Formula & Space group & System & measured & Method & Remark & Result \\
\hline
AgAuCa$_{2}$ & No. 123 & - & - & r2SCAN+SOC & - & ΔH$_{f}$ -0.56 eV per atom \\
Zr2CO & R-3m & at 6 GPa & - & r2SCAN & - & computed band-gap energy 0.00 eV \\
AlPd$_{3}$Pt$_{4}$ & No. 139 & - & - & BEEF-vdW & - & volume per atom 15.5 Å3/atom \\
ClF$_{5}$TiZr & No. 107 & - & - & PBEsol+DMFT & not the ground state & maximum long-time d-shell magnetic moment in the paramagnetic phase 1.949 Bohr magnetons; maximum instantaneous local moment of a d shell 2.028 Bohr magnetons \\
Ta$_{3}$Ti$_{2}$ & No. 166 & - & - & r2SCAN & - & ρλ along the c-axis 6.264 10⁻¹⁶ Ω m² \\
CsRbSn2O3 & R-3m & at 3 GPa & - & r2SCAN & without LO-TO splitting & highest-frequency Γ mode without LO–TO splitting 723 cm⁻¹ \\
AsBi$_{2}$GaIn$_{2}$ & No. 8 & on the lattice of In2GaAsSb2 & - & HSE06 & - & computed band-gap energy 0.00 eV \\
CdSSe$_{2}$Zn$_{2}$ & No. 8 & +3% uniaxial strain along [100] & - & PBEsol & - & E$_{strain}$ 5.344 meV per atom; applied uniaxial stress (σ > 0 for tension) 2.514 GPa \\
C$_{2}$CuV$_{4}$Zn & No. 187 & - & - & r2SCAN & - & volume per atom 11.6 Å3/atom \\
MgZnGeSe2S2 & C2 & - & - & r2SCAN & - & shear modulus (VRH average) 23.10 GPa; Young's modulus E in the Hill approximation 58.32 GPa; highest zone-center phonon frequency of the computed cell 365.9 cm⁻¹; ΔE$_{mix}$ vs. I$\bar{4}$ MgZnGeS$_{4}$ and I$\bar{4}$ MgZnGeSe$_{4}$ 5.756 meV per atom; Hill-averaged Poisson ratio 0.262; v$_{L}$ (polycrystal) 4.294 km/s \\
φ-AgIn2 & I4/mcm & - & - & HISS & - & DOS within ~0.2 eV of E$_{F}$ 0.305 states/eV per atom \\
LaPtSi & No. 109 & - & band gap 0 eV (tI12, a metal, no gap) & HSEsol & - & computed band-gap energy 0.00 eV \\
CuAu-type NiPt & - & - & NiPt (disordered, Fm-3m): saturation moment per atom 0.25 μB (disordered, vibrating sample magnetometer) & HSE06 & - & total magnetic moment per atom 0.77 μB/atom \\
AgAuInPd & No. 119 & - & - & r2SCAN & - & unit cell dimension a 4.225 Å; unit cell dimension c 7.795 Å; ρ$_{calc}$ 12.56 g/cm^3; ⟨d$_{NN}$⟩ 2.874 Å; shortest Au nearest-neighbour distance 2.874 Å; longest Au bond length in the first coordination shell 2.987 Å \\
AuCuGe$_{2}$La$_{2}$ & No. 187 & - & - & HISS+SOC & - & DOS within ~0.2 eV of E$_{F}$ 0.260 states/eV per atom \\
K$_{4}$Li$_{3}$NaS$_{2}$Se$_{2}$ & No. 42 & - & - & r2SCAN & - & average ε$_{∞}$ 3.508; orientationally averaged refractive index in the long-wavelength limit 1.873 \\